Calculated properties

Calculations on Al2 C2 Hf1 Nb3 (No. 156) with r2SCAN meta-GGA yield a bulk modulus of 175 GPa.

Calculations on Pd3Au2Sb (Cmmm) with r2SCAN meta-GGA yield a bulk modulus of 140 GPa.

Calculations on CaLaMg2Sn2 (P-3m1) with r2SCAN meta-GGA yield a bulk modulus of 49 GPa.

With r2SCAN meta-GGA, we obtain for Hf1 Rh9 Sc2 (No. 123) a bulk modulus of 215 GPa.

With r2SCAN meta-GGA, we obtain for Au1 In2 Zr3 (No. 123) a bulk modulus of 111 GPa.

With r²SCAN+rVV10, we obtain for tetragonal BiOI (P4/nmm) a bulk modulus of 37 GPa.

Calculations on MnFe2Ge3 (Cmmm) with r2SCAN meta-GGA yield a bulk modulus of 106 GPa.

Calculations on Na2Ga2GeS6 (Fdd2) with r2SCAN meta-GGA yield a bulk modulus of 29 GPa.